Computed values

1. Mo3WS4Se4 in Pm: HSE06+D3 average distance from S to its 3 nearest neighbors 2.382 Å
2. HfSSe2TaTe in Pm, no. 6, (2,2) superlattice: r2SCAN+rVV10 average distance from S to its 3 nearest neighbors 2.522 Å, average distance from Te to its 3 nearest neighbors 2.823 Å